DFT results

With ωB97M-V//ωB97X-D3(BJ), we obtain for the gas-phase dissociative electron attachment e⁻ + BCl(OH2) → B(OH2) + Cl⁻ (remark: not checked against measurements) a 0 K thermochemical limit for the reaction of 1.63 eV.
With ωB97M-V//ωB97X-D3(BJ), we obtain for the gas-phase ion-pair formation e⁻ + V(NEtMe)3 → V(NEtMe)2⁻ + NEtMe⁺ (rearranged) + e⁻ (remark: not checked against measurements) a 0 K thermochemical limit for the reaction of 7.96 eV.
With DFT-HSE06, we obtain for Ti-site Y neighboring a H interstitial defect (Y(Ti)–H(i)) in anatase (TiO2) (most stable geometry for each charge state) (remark: not checked against measurements) a ΔE^f (q = 0, hydrostatic, ΔV/V_0 = -1.5%) of 321 meV, a ΔE^f (q = 0, hydrostatic, ΔV/V_0 = +1.5%) of -319 meV, a change in defect formation energy at -2% biaxial strain in the (001) plane for charge state 0 of 445 meV, a change in defect formation energy at +2% biaxial strain in the (001) plane for charge state 0 of -429 meV, a strain-induced shift in formation energy for the lowest-energy defect orientation, uniaxial stress along [100], -1% strain, q = 0 of 49 meV and a strain-induced shift in formation energy for the lowest-energy defect orientation, uniaxial stress along [100], +1% strain, q = 0 of -128 meV.
With PBEsol on r²SCAN+rVV10 geometries, we obtain for a free-standing (100) film of 8 cation layers cut from tetragonal (P42/nmc) ZrO2 (indexed on a 3.6 × 3.6 × 5.2 Å cell, with 2 H2O taken up on each face per 37 Å² cell) (remark: not checked against measurements; sensitive to the arrangement of H) a magnitude of the vacuum potential step across the slab of 0.00 eV.
With r²SCAN+rVV10//rev-vdW-DF2, we obtain for BO adsorbed on Al-terminated γ-TiAl(110) (remark: the same calculation in rev-vdW-DF2 missed its lab check; the slab's lower magnetic state isn't used) an E_form (ref. BH3(g), H2O(g), H2(g)) of -2.16 eV.
Calculations on an O atom (bonded to 2 In and 2 Zn; to 3 In and 1 Zn without the defect; 2.39 Å from the defect) at an O vacancy (charge 0; the missing O was bonded to 1 In and 3 Zn; nearest metals Zn at 1.5 Å, Zn at 1.7 Å, Zn at 1.7 Å, Zn at 2.7 Å and In at 3.0 Å) in amorphous In-Zn mixed oxide with a molar In-to-Zn ratio of 1:1 with DFT-r2SCAN (remark: not checked against measurements; a learned potential made the glass; it may ionize in a larger cell; includes a lasting rearrangement of the glass; with the core hole its sign may differ) yield an initial-state O 1s core-level binding energy shift relative to the O average in the defect-free film of -0.38 eV and an initial-state ΔBE(O 1s) vs. the same atom without the defect of -0.08 eV.
With detailed balance with unit sticking on optB88-vdW//rev-vdW-DF2, we obtain for SiH4 adsorbed on Ru/Si-terminated CsCl-type RuSi(110) (remark: the same calculation in rev-vdW-DF2 missed its lab check on binding energies; some starts fell apart, so it may be short-lived) a common logarithm of the desorption rate coefficient k_des in s⁻¹ at 200 °C of 1.7, a common logarithm of the desorption rate coefficient k_des in s⁻¹ at 300 °C of 4.2 and a common logarithm of the desorption rate coefficient k_des in s⁻¹ at 400 °C of 5.9.
With ωB97M-V/SMD//B3LYP-D4, we obtain for aqueous HO2⁻ oxidation of the Ge–Si bond in SiGe below its native oxide (modeled by the cluster Ge(OSiH3)3-SiH3) (multistep oxidation in 1 M etchant with 3 extra explicit solvent waters) (remark: this method missed its lab check) a free energy of the product complex with respect to the isolated reactants at 25 °C of -476.3 kJ mol⁻¹.
With HISS, we obtain for a Ga antisite on the Zn site neighboring an O-site vacancy (Ga(Zn)–V(O)) in ZnGaInO4 (space group #10) (cations ordered, O site, first shell of 3 In + 1 Zn with mean distance 2.12 Å, m_tot = 1 μB at q = +2 and 0 μB at q = +1, metastable (not lowest-energy) state at q = +1) (remark: one charge is never the lowest (negative U); the pair isn't bound at some charges; such values missed their lab check) a lattice relaxation energy in charge state +2, starting from the relaxed structure of charge state +1 of 1.68 eV and a lattice relaxation energy in charge state +1, starting from the relaxed structure of charge state +2 of 1.17 eV.
With PBEsol (partly with r²SCAN force constants) + T-matrix and Boltzmann transport, we obtain for O-site C (C(O)) in bixbyite In2O3 (net charge -1, 1 unpaired e⁻, 1E20 defects/cc, free-carrier scattering omitted) (remark: the same calculation in r2SCAN missed its lab check on dopants that give free carriers; the defect's scattering is probably a little low; leaves out scattering by the defect's spin or reorientation; the change in the bonds probably reaches beyond the atoms calculated) an average inverse phonon lifetime due to defects at 0.5 THz of 0.037 ns⁻¹, an average inverse phonon lifetime due to defects at 1 THz of 0.62 ns⁻¹, an average inverse phonon lifetime due to defects at 1.5 THz of 3.6 ns⁻¹, an average inverse phonon lifetime due to defects at 2 THz of 15 ns⁻¹, an average inverse phonon lifetime due to defects at 3 THz of 39 ns⁻¹ and an average inverse phonon lifetime due to defects at 4 THz of 39 ns⁻¹.
With a mean-field microkinetic model on optB88-vdW//rev-vdW-DF2 (worse than guessing on published processes), we obtain for thermal ALD of Al3Ti on Al-terminated Al3Ti(110) from Ti(N(CH3)2)2Cl2, then AlH(CH3)2 (doses: 10 Pa for 2 s then 100 Pa for 10 s, with 5 s purges) (remark: this model missed its lab check; growth from the precursor alone may be false; the model has no sink for the precursor's carbon, so any that stays limits growth; saturation is unsure, as dense layers rebuild the surface; the cycles deposit an excess of the co-reactant's metal, with solid AlN favoured; the co-reactant alone keeps depositing its own metal; the precursor alone deposits more if its residues can form a compound) a net growth per cycle (GPC) of Al at 400 °C of 630000 atoms/nm² and a net growth per cycle (GPC) of Ti at 400 °C of 0.00 atoms/nm².
With rev-vdW-DF2, we obtain for Si-terminated HfSi(210) (lattice constants b < c < a) with adsorbed NH3 a shortest N-Hf distance (adsorbate N, surface Hf) of 2.37 Å and an intramolecular N–H bond length of the adsorbed species of 1.02 Å.
Calculations on gaseous Zr(MeCp)Me⁻ (quartet, anion of: methyl(methylcyclopentadienyl)zirconium) with ωB97X-D3(BJ) (remark: a ground state's spin is unsure) yield a zero-point vibrational energy (ZPVE) of 3.879 eV.
With DFT-r2SCAN, we obtain for the (30-34) twinning boundary in the WC-type phase of WC (remark: a lower structure may exist) a maximum interstitial hole radius (hole center to nearest nucleus) of 2.01 Å.
Calculations on Si at the Cu(111)/β-Si3N4(0001) coincidence interface (solute coverage 1 atom per 0.50 nm², 9:1 coincidence cell, 0° rotation, Si3N4 strained -0.3% and -0.3%) with DFT-PBEsol (remark: the same calculation in r2SCAN missed its lab check; an idealized interface, with no sites tried inside the Si3N4; the conductor would break within itself first; the fracture surfaces are metastable) yield a ΔW_sep per solute atom (Rice-Wang), solute on the Cu fracture surface, negative for embrittlement of -0.13 eV.
With DFT (LDA), we obtain for wz-GaN with a cation-site In concentration of 8.33% (film orientation (0001), -2% biaxial strain, single quasi-random Ga44In4N48 supercell, mono-domain) (remark: the same calculation in r2SCAN+rVV10 missed its lab check) a piezoelectric strain coefficient d33,f of a clamped thin film, normal to the film plane of 1.50 pm/V.